First-principles data

With PBEsol, we obtain for monoclinic Ag5 Ba2 La1 S6 (space group C2/m) ((001) plane strained biaxially by +2.4%) a longest distance from Ag to its first shell of neighbours of 2.988 Å and a strain normal to the (001) plane of -1.741 %.
With PBE, we obtain for orthorhombic Ag1 Bi1 O2 (space group Pmc21) ((001) plane strained biaxially by -2%) a longest distance from Ag to its first shell of neighbours of 2.553 Å.
Calculations on orthorhombic Ag2 Ba1 Se4 Sn1 (space group I222) (uniaxial strain ε = +3% along [001]) with PBE yield a longest distance from Ag to its first shell of neighbours of 2.564 Å and a mean transverse strain of -0.897 %.
With PBEsol, we obtain for MoAg (space group Cmmm) (-2% uniaxial strain along [001]) a longest distance from Ag to its first shell of neighbours of 2.897 Å and a mean transverse strain of 0.563 %.
Calculations on monoclinic Ag2 As1 F1 O3 (space group C2/c) (uniaxial strain ε = -3% along [100]) with PBEsol yield a longest distance from Ag to its first shell of neighbours of 2.772 Å and a mean transverse strain of 1.750 %.
Calculations on orthorhombic Ag1 Cu3 In2 (space group Amm2) with PBEsol yield a longest distance from Ag to its first shell of neighbours of 3.247 Å.
Calculations on monoclinic Ag5 F13 Ti2 (space group C2/m) ((001) plane strained biaxially by +1%) with PBEsol yield a longest distance from Ag to its first shell of neighbours of 2.684 Å and a strain normal to the (001) plane of -1.280 %.
With PBEsol, we obtain for Au2AgIn (space group Pmm2) a longest distance from Ag to its first shell of neighbours of 2.958 Å.
With PBE, we obtain for orthorhombic Ag1 Al4 Cu2 Ni1 (space group Pmmm) a longest distance from Ag to its first shell of neighbours of 3.150 Å.
With r2SCAN, we obtain for Pd3Ag3Sn2 (space group Pmm2) (-0.8% biaxial strain in the (100) plane) a longest distance from Ag to its first shell of neighbours of 2.993 Å and a strain normal to the (100) plane of 0.852 %.
Calculations on dyscrasite (Ag3Sb) (space group Pmm2) (uniaxial strain ε = -1% along [001]) with r2SCAN yield a longest distance from Ag to its first shell of neighbours of 3.307 Å and a mean transverse strain of 0.410 %.
With r2SCAN, we obtain for orthorhombic Ag2 Au1 In2 (space group Aea2) (pressure: 8 GPa) a longest distance from Ag to its first shell of neighbours of 3.114 Å and a change in volume of -8.426 %.